Simulation summary

HSE06, as a correction to r²SCAN+rVV10 gives the (102) surface of CdZnSn2As4 [I-4] an ionisation energy by HSE06 at the most stable face of 5.16 eV and an electron affinity by HSE06 of 4.50 eV.
r2SCAN meta-GGA predicts that the (112) surface of Sc2Pt [Pnma] has a work function of 3.5 eV.
r2SCAN meta-GGA gives monoclinic Nb₅TiC₄ [C2/m, No. 12] a density of 7.29 g/cm³, an energy above competing phases of -5 meV/atom, a cohesive energy of 7.43 eV/atom and a states at Fermi level of 0.29 per eV per atom.
r²SCAN+rVV10 gives orthorhombic ZnBa₂S₃ [Pnma, No. 62] a magnetic moment of 0.0 μB/atom.
r²SCAN+rVV10 predicts that hexagonal PtBaSb [P6̄m2, No. 187] has a volume of 29 Å³/atom.
r2SCAN meta-GGA predicts that orthorhombic RhNiLa₂ [Amm2, No. 38] has a magnetic moment of 0.0 μB/atom.
r²SCAN+D4 gives orthorhombic Sb₃AsS₆ [Pmc2₁, No. 26] a density of 4.34 g/cm³ and an energy above competing phases of 21 meV/atom.
r2SCAN meta-GGA predicts that orthorhombic AgMg₂Sc [Cmcm, No. 63] (face: (0 1 0)) has a surface energy of the lowest termination of (010) of 0.82 J/m² and a work function of the lowest termination of (010) of 3.55 eV.
r2SCAN meta-GGA gives the neutral Se vacancy in orthorhombic CBTSe (BaCu₂SnSe₄) [Ama2, No. 40] (Se-rich) a formation energy of 1.6 eV.
r²SCAN+rVV10 predicts that the (110) surface of tetragonal CdRb₂SiSe₄ [I4̄2m, No. 121] (remark: about 2.4 eV more on a face of like energy) has a semilocal electron affinity of 0.62 eV and a semilocal ionisation energy of 3.53 eV.
r2SCAN meta-GGA predicts that the (001) surface of Sr2PO3N [Pnma] has a surface energy of 0.9 J/m2.
r2SCAN meta-GGA predicts that hexagonal InGaO3 [P63/mmc] has an elongation of the equilibrium shape of 1.486, a flatness of the equilibrium shape of 1, a share of the equilibrium shape on its main form of face of 47 %, a mean surface energy of the equilibrium shape of 1.33 J/m², a formation energy of a 5 nm particle of -1.845 eV per atom and a sphericity of the equilibrium shape of 0.91.
r2SCAN meta-GGA gives Sr2GeO4 [Pna21] a magnetic moment of 0.0 μB/atom.
r²SCAN+rVV10 predicts that the (20-1) surface of Ag2PbHgSe2S2 [C2] has a surface energy of 0.4 J/m2.
r2SCAN meta-GGA gives cubic Ga₃IrCa [Pm3̄m, No. 221] a density of 8.40 g/cm³, an energy above competing phases of 58 meV/atom, a cohesive energy of 4.13 eV/atom and a states at Fermi level of 0.22 per eV per atom.
r²SCAN+U+rVV10 predicts that monoclinic MoVO₂ [Pc, No. 7] has a volume of 12 Å³/atom.
r2SCAN meta-GGA gives orthorhombic CoLa₃Ge₃ [Imm2, No. 44] a mean energy of a set of vacancies of 1.23 eV.
r²SCAN+rVV10 predicts that the (10-10) surface of Sc9In3N2 [P-3m1] has a work function of 3.6 eV.
r2SCAN meta-GGA predicts that rhombohedral CaPbB₂O₆ [R3̄, No. 148] has a bulk modulus of 114 GPa.
the study of doping limits (r²SCAN+rVV10, against HSE06's band edges) predicts that monoclinic PtCuKSe₅ [P2₁/m, No. 11] has a p-type doping limit above the valence-band top of 0.94 eV and a n-type doping limit below the conduction-band bottom of 0.92 eV.
the study of doping limits (r²SCAN, against HSE06's band edges) gives CaBiO3 [P21/c] a n-type doping limit below the conduction-band bottom of 1.14 eV.
r2SCAN meta-GGA gives tetragonal Al₄ZnNi₂Zr [I4/mmm, No. 139] an elongation of the equilibrium shape of 1, a flatness of the equilibrium shape of 1.002, a share of the equilibrium shape on its main form of face of 44 %, a mean surface energy of the equilibrium shape of 1.77 J/m², a formation energy of a 5 nm particle of -0.368 eV per atom and a sphericity of the equilibrium shape of 0.94.
HSE06 hybrid DFT predicts that monoclinic InMg₂AgSe₄ [Cm, No. 8] has a computed least direct gap of 1.13 eV.
r2SCAN meta-GGA predicts that interstitial N in FeAl6 [Cmcm] has a binding energy of one added N atom of 1.37 eV, a volume that one added N atom takes up of 8.3 Å³ and a change of the cell's net moment with one N atom added of 0.00 μB.
r2SCAN meta-GGA predicts that Ba2La2Se5 [Cmce] has a shear modulus of 24 GPa and a Young's modulus of 63 GPa.
r2SCAN meta-GGA predicts that rhombohedral Pt₂Ca₃ [R3̄, No. 148] has a magnetic moment of 0.0 μB/atom.
DFT (PBEsol) predicts that the (101̄1) surface of hexagonal GaTi₂O [P6₃/mmc, No. 194] has a work function of 3.8 eV.
r2SCAN meta-GGA gives the (100) surface of orthorhombic GaYN₂ [Pna2₁, No. 33] an ionization potential of 3.6 eV.
the study of adsorption in BEEF-vdW (on RPBE's structures) predicts that the (100) surface of monoclinic Nb₂O₂F₃ [C2/c, No. 15] has a spread of the adsorption energy of H over BEEF-vdW's ensemble of 0.21 eV.
r2SCAN meta-GGA gives hexagonal Zn₃Ag₂Y [P6/mmm, No. 191] a shear modulus of 43 GPa and a Young's modulus of 112 GPa.
Measurements on Al10Fe2Ce (phase not stated) find an optical gap of 0.06 eV (single crystal, 10 K, c-f hybridization gap, from shoulder or peak in optical conductivity, approximate, polarized optical reflectivity). r2SCAN meta-GGA predicts that orthorhombic Al₁₀Fe₂Ce [Cmcm, No. 63] has a computed band gap of 0.0 eV.
r2SCAN meta-GGA predicts that orthorhombic AlZnCu₂F₇ [Imma, No. 74] has a volume of 12 Å³/atom.